First-principles data

When the first transition state in the aqueous cleavage of the Si-O bond of Si(CH3)2(OH)-OH (a cluster model of a low-k organosilicate) by HF2⁻ (3 further explicit waters, etchant at 1 mol/L, associative path; at this point: Si-F forms and H transfer) is calculated with ωB97M-V/SMD//B3LYP-D4, the Wiberg bond index (WBI) for the Si-O bond to the departing group is 0.58, the IAO partial charge of the central Si is 1.70 e, the IAO partial charge of the leaving oxygen atom is -0.83 e and the bond order (Wiberg) of the nascent Si–F bond is 0.18.

When the first intermediate in the aqueous cleavage of the Si-O bond of SiF3-OSiH3 (a cluster model of SiO2) by HO2⁻ (keeping its O-O bond) (3 further explicit waters, etchant at 1 mol/L, associative path; at this point: adduct) is calculated with ωB97M-V/SMD//B3LYP-D4, the Wiberg bond index (WBI) for the Si-O bond to the departing group is 0.68, the IAO partial charge of the central Si is 1.99 e and the IAO partial charge of the leaving oxygen atom is -1.03 e.

We ran ωB97M-V/SMD//B3LYP-D4 on the first intermediate in the aqueous cleavage of the Si-O bond of SiF3-OSiH3 (a cluster model of SiO2) by water (helped by H3PO4) (3 further explicit waters, etchant at 1 mol/L, associative path; at this point: adduct) and found that its Wiberg bond index (WBI) for the Si-O bond to the departing group is 0.66, its IAO partial charge of the central Si is 2.02 e and its IAO partial charge of the leaving oxygen atom is -1.00 e.

We ran ωB97M-V/SMD//B3LYP-D4 on the second intermediate in the aqueous cleavage of the Si-O bond of SiF3-OSi(NH2)3 (a cluster model of silicon oxynitride) by HF (3 further explicit waters, etchant at 1 mol/L, associative path; at this point: adduct) and found that its Wiberg bond index (WBI) for the Si-O bond to the departing group is 0.65, its IAO partial charge of the central Si is 2.01 e and its IAO partial charge of the leaving oxygen atom is -1.01 e.

When the intermediate in the aqueous cleavage of the Si-O bond of Si(OSiH3)2(OH)-OSiH3 (a cluster model of SiO2) by water (helped by H3PO4) (3 further explicit waters, etchant at 1 mol/L, associative path; at this point: adduct) is calculated with ωB97M-V/SMD//B3LYP-D4, the Wiberg bond index (WBI) for the Si-O bond to the departing group is 0.71, the IAO partial charge of the central Si is 1.88 e and the IAO partial charge of the leaving oxygen atom is -1.01 e.

When the first intermediate in the aqueous cleavage of the Si-O bond of Si(OH)3-OSiH3 (a cluster model of SiO2) by water (3 further explicit waters, in pure water, associative path; at this point: adduct) is calculated with ωB97M-V/SMD//B3LYP-D4, the Wiberg bond index (WBI) for the Si-O bond to the departing group is 0.62, the IAO partial charge of the central Si is 1.88 e and the IAO partial charge of the leaving oxygen atom is -1.04 e.

When intermediate 2 of the aqueous Si(OH)F2-OSiH3 + H2SO4 reaction (Si-O bond breaking, cluster model of SiO2) (3 further explicit waters, etchant at 1 mol/L, its parts already together, associative path; at this point: adduct) is calculated with ωB97M-V/SMD//B3LYP-D4, the Wiberg bond index (WBI) for the Si-O bond to the departing group is 0.38, the IAO partial charge of the central Si is 1.99 e and the IAO partial charge of the leaving oxygen atom is -0.83 e.

When the first transition state in the aqueous cleavage of the Si-O bond of SiF2-O in the ring SiF2O(SiH2O)3 (a cluster model of SiO2) by HF (3 further explicit waters, etchant at 1 mol/L, associative path; at this point: Si-F forms and H transfer) is calculated with ωB97M-V/SMD//B3LYP-D4, the Wiberg bond index (WBI) for the Si-O bond to the departing group is 0.75, the IAO partial charge of the central Si is 2.03 e, the IAO partial charge of the leaving oxygen atom is -1.01 e and the bond order (Wiberg) of the nascent Si–F bond is 0.15.

When the third transition state in the aqueous cleavage of the Si-O bond of Si(OSiH3)2(CH3)-OSiH3 (a cluster model of a low-k organosilicate) by HF with acetic acid (3 further explicit waters, etchant at 1 mol/L, its parts already together, associative path; at this point: Si-O breaks) is calculated with ωB97M-V/SMD//B3LYP-D4, the Wiberg bond index (WBI) for the Si-O bond to the departing group is 0.23, the IAO partial charge of the central Si is 1.82 e and the IAO partial charge of the leaving oxygen atom is -0.86 e.

When the third transition state in the aqueous cleavage of the Si-O bond of Si(OH)3-OAs(OH)2 (a cluster model of arsenic-doped oxide) by water (3 further explicit waters, in pure water, associative path; at this point: Si-O breaks and H transfer) is calculated with ωB97M-V/SMD//B3LYP-D4, the Wiberg bond index (WBI) for the Si-O bond to the departing group is 0.45, the IAO partial charge of the central Si is 1.85 e and the IAO partial charge of the leaving oxygen atom is -0.86 e.

When the fourth transition state in the aqueous cleavage of the Si-O bond of SiF3-OSiH3 (a cluster model of SiO2) by H2F3⁻ (3 further explicit waters, etchant at 1 mol/L, associative path; at this point: Si-O breaks) is calculated with ωB97M-V/SMD//B3LYP-D4, the Wiberg bond index (WBI) for the Si-O bond to the departing group is 0.04, the IAO partial charge of the central Si is 2.08 e and the IAO partial charge of the leaving oxygen atom is -0.89 e.

When the first transition state in the aqueous cleavage of the Si-O bond of Si(OH)2F-OSi(OH)3 (a cluster model of SiO2) by acid hydrolysis with H3O⁺ (3 further explicit waters, etchant at 1 mol/L, associative path; at this point: Si-O forms) is calculated with ωB97M-V/SMD//B3LYP-D4, the Wiberg bond index (WBI) for the Si-O bond to the departing group is 0.70, the IAO partial charge of the central Si is 1.97 e, the IAO partial charge of the leaving oxygen atom is -1.02 e and the bond order (Wiberg) of the nascent Si–O bond is 0.24.

We ran ωB97M-V/SMD//B3LYP-D4 on the second intermediate in the aqueous cleavage of the Si-O bond of Si(NH2)3-OSiH3 (a cluster model of silicon oxynitride) by HF (3 further explicit waters, etchant at 1 mol/L, associative path; at this point: adduct) and found that its Wiberg bond index (WBI) for the Si-O bond to the departing group is 0.65, its IAO partial charge of the central Si is 1.78 e and its IAO partial charge of the leaving oxygen atom is -1.03 e.

We ran ωB97M-V/SMD//B3LYP-D4 on the second intermediate in the aqueous cleavage of the Si-O bond of Si(OH)2-O in the ring Si(OH)2O(Si(OH)2O)2 (a cluster model of strained SiO2) by HF with H3O⁺ (3 further explicit waters, etchant at 1 mol/L, its parts already together, associative path; at this point: adduct) and found that its Wiberg bond index (WBI) for the Si-O bond to the departing group is 0.30, its IAO partial charge of the central Si is 1.96 e, its IAO partial charge of the leaving oxygen atom is -0.86 e and its Si-F WBO (newly formed bond) is 0.55.

We ran ωB97M-V/SMD//B3LYP-D4 on the fifth transition state in the aqueous cleavage of the Si-O bond of Si(NH2)2(OH)-OSiH3 (a cluster model of silicon oxynitride) by HF with H3O⁺ (3 further explicit waters, etchant at 1 mol/L, its parts already together, associative path; at this point: H transfer) and found that its Wiberg bond index (WBI) for the Si-O bond to the departing group is 0.46, its IAO partial charge of the central Si is 1.84 e and its IAO partial charge of the leaving oxygen atom is -0.90 e.

When the first intermediate in the aqueous cleavage of the Si-O bond of Si(OH)3-OGe(OH)3 (a cluster model of SiGe's oxide) by water (3 further explicit waters, in pure water, associative path; at this point: adduct) is calculated with ωB97M-V/SMD//B3LYP-D4, the Wiberg bond index (WBI) for the Si-O bond to the departing group is 0.68, the IAO partial charge of the central Si is 1.88 e and the IAO partial charge of the leaving oxygen atom is -0.98 e.

When the second transition state in the aqueous cleavage of the Si-O bond of SiF3-OSi(CH3)3 (a cluster model of a silylated oxide or low-k film) by HF with H3O⁺ (3 further explicit waters, etchant at 1 mol/L, its parts already together, associative path; at this point: H transfer) is calculated with ωB97M-V/SMD//B3LYP-D4, the Wiberg bond index (WBI) for the Si-O bond to the departing group is 0.59, the IAO partial charge of the central Si is 2.07 e and the IAO partial charge of the leaving oxygen atom is -0.87 e.

When the second intermediate in the cleavage of the Si–O bond of the SiO2 cluster model Si(OSiH3)F2-OSiH3 by NH2O⁻ in aqueous solution (3 further explicit waters, etchant at 1 mol/L, associative path; at this point: adduct) is calculated with ωB97M-V/SMD//B3LYP-D4, the Wiberg bond index (WBI) for the Si-O bond to the departing group is 0.53, the IAO partial charge of the central Si is 1.87 e and the IAO partial charge of the leaving oxygen atom is -1.03 e.

When the intermediate in the aqueous cleavage of the Si-O bond of Si(OSi(OH)3)2(OH)-OSi(OH)3 (a cluster model of SiO2) by F⁻ (3 further explicit waters, etchant at 1 mol/L, associative path; at this point: adduct) is calculated with ωB97M-V/SMD//B3LYP-D4, the Wiberg bond index (WBI) for the Si-O bond to the departing group is 0.50, the IAO partial charge of the central Si is 1.92 e, the IAO partial charge of the leaving oxygen atom is -1.02 e and the Si-F WBO (newly formed bond) is 0.45.

When the third transition state in the aqueous cleavage of the Si-O bond of Si(OSi(OH)3)2F-OSi(OH)3 (a cluster model of SiO2) by acid hydrolysis with H3O⁺ (3 further explicit waters, etchant at 1 mol/L, associative path; at this point: Si-O breaks and H transfer) is calculated with ωB97M-V/SMD//B3LYP-D4, the Wiberg bond index (WBI) for the Si-O bond to the departing group is 0.37, the IAO partial charge of the central Si is 1.97 e and the IAO partial charge of the leaving oxygen atom is -0.85 e.

When the first transition state in the aqueous cleavage of the Si-O bond of Si(CH3)(OH)2-OSiH3 (a cluster model of a low-k organosilicate) by HF with H3O⁺ (3 further explicit waters, etchant at 1 mol/L, its parts already together, associative path; at this point: Si-F forms and 3 H transfers) is calculated with ωB97M-V/SMD//B3LYP-D4, the Wiberg bond index (WBI) for the Si-O bond to the departing group is 0.75, the IAO partial charge of the central Si is 1.82 e, the IAO partial charge of the leaving oxygen atom is -1.00 e and the bond order (Wiberg) of the nascent Si–F bond is 0.18.

When the second transition state in the aqueous cleavage of the Si-O bond of Si(CH3)-O at a corner of the cage Si4O6, whose other corners bear H (a cluster model of a low-k organosilicate) by OH⁻ (3 further explicit waters, etchant at 1 mol/L, associative path; at this point: Si-O breaks) is calculated with ωB97M-V/SMD//B3LYP-D4, the Wiberg bond index (WBI) for the Si-O bond to the departing group is 0.32, the IAO partial charge of the central Si is 1.74 e and the IAO partial charge of the leaving oxygen atom is -1.05 e.

When the second transition state in the aqueous cleavage of the Si-O bond of Si(OSiH3)(OH)2-OSiH3 (a cluster model of SiO2) by HF (no further explicit waters, etchant at 1 mol/L, associative path; at this point: Si-O breaks and H transfer) is calculated with ωB97M-V/SMD//B3LYP-D4, the Wiberg bond index (WBI) for the Si-O bond to the departing group is 0.40, the IAO partial charge of the central Si is 1.96 e and the IAO partial charge of the leaving oxygen atom is -0.96 e.

We ran ωB97M-V/SMD//B3LYP-D4 on aqueous-phase SiF3-OSi(OH)3 (reactant, before attack at the bond written as a dash) and found that its Wiberg bond index (WBI) for the Si-O bond to the departing group is 0.79, its IAO partial charge of the central Si is 2.16 e, its IAO partial charge of the leaving oxygen atom is -1.03 e, its orbital energy of the HOMO is -11.769 eV and its orbital energy of the possibly diffuse LUMO is 0.443 eV.